DFT results

DFT-r2SCAN predicts that SnMnAg2Se4 (space group #121) (with the lattice vectors of Ag2CdSnSe4) has a mean nearest-neighbor separation of 2.609 angstrom and a mean distance between the manganese site and the 4 closest atoms of 2.593 angstrom. DFT-r2SCAN predicts that AlZn2AgCa (space group #44) (with the lattice vectors of SrAgZn2Al) has a mean nearest-neighbor separation of 2.745 angstrom and a mean distance between the calcium site and the 16 closest atoms of 3.440 angstrom. r2SCAN+rVV10 gives TlHSe (space group #107) (with the lattice vectors of CsHSe) a mean nearest-neighbor separation of 1.999 angstrom and a mean distance between the thallium site and the 10 closest atoms of 3.641 angstrom. DFT-r2SCAN predicts that palladium diantimonide (space group #58) (uniaxial ε_[010] = +2.4%, ε⊥ = 0) has a mean nearest-neighbor separation of 2.703 angstrom, a smallest first-neighbour distance of antimony of 2.703 angstrom and a longest Sb bond length in the first coordination shell of 2.895 angstrom.